First-principles data

Ru(cod)(CO)3 adsorbed on Ru(0001) precovered with 1.3 cod per nm², 1.59 nm² cell, cod: 1,5-cyclooctadiene by RPBE//rev-vdW-DF2 (remark: the same calculation in rev-vdW-DF2 missed its lab check on clean surfaces; an adsorbed state may be short-lived; a ligand is bound by another atom than usual) => change in adsorption energy from the clean surface (positive if weaker) 0.33 eV